## BaNiO4Sr2 [C2/c, No. 15], at 2.5 gigapascals
PBEsol+DMFT results
long-time d-shell moment in the paramagnet (maximum over sites): 1.872 μ_B
maximum equal-time d-shell moment: 1.917 μ_B

## SSe2Y2 [R-3m, No. 166]
PET-OMAD-S+D3(BJ) (machine-learned potential) results
enthalpy of formation: -1.9 eV per atom

## As3BiIn4 [P-43m, No. 215]
DFT-LDA results
enthalpy of formation: -0.1 eV per atom

## AgGaSe2O8 [C2/m], -3% biaxial strain in the (001) plane, other dimensions held
HSEsol results
theoretical minimum vertical band gap: 3.409 eV

## Cs2ScAlTe4 [C2], +1% biaxial strain in the (001) plane
GGA-PBEsol results
E_strained − E_unstrained: 0.575 meV/atom
average in-plane stress (σxx + σyy)/2 (tensile > 0): 0.218 GPa

## Br6Ge2KTl [R3, No. 146]
HSE results
enthalpy of formation: -1.0 eV per atom

## AlAs4BGa4N2 [Cm, No. 8]
HSE results
electronic DOS in a window of about ±0.4 eV centered on the Fermi energy: 0.047 states/eV per atom
enthalpy of mixing ΔH_mix from the P3m1 end members Ga2AlNAs2 and Ga2BNAs2: 20.14 meV/atom

## zinc-blende cadmium(II) sulfide [F-43m, No. 216]
PET-OMAD-S+D3(BJ) (machine-learned potential) results
mean phonon thermal conductivity κph at a temperature of 300 K: 13.11 W/(m K)
κl,avg (300 K, no isotope scattering): 13.77 W/(m K)
observed: CdS (P63mc): thermal conductivity = 20 W/(m K) (300 K, approximate)

## F6HfLiTl [P312, No. 149]
DFT-LDA results
mh* (harmonic average over directions): 1.240 m₀

## SiBr4 (tetrabromosilane) [I-42m, No. 121]
HSE06+BSE results
binding energy of the lowest Q = 0 exciton: 2.300 eV
excitation energy of the lowest-lying bright excitonic state: 4.196 eV
n at 589 nm including e–h interaction: 1.811

## InGa3BBi5 [R3m]
PET-OMat-S (machine-learned potential) results
bulk elastic modulus: 37 GPa

## AuBa2Cu [R3m, No. 160]
PET-OMAD-S (machine-learned potential) results
V/N: 38 Å³/atom